Calculated properties

[DFT-r2SCAN] CoRuZnGa [I-4m2]: width of hyperbolic range = 0.00 eV, mean interband ε2 from 800 to 2500 nm = 33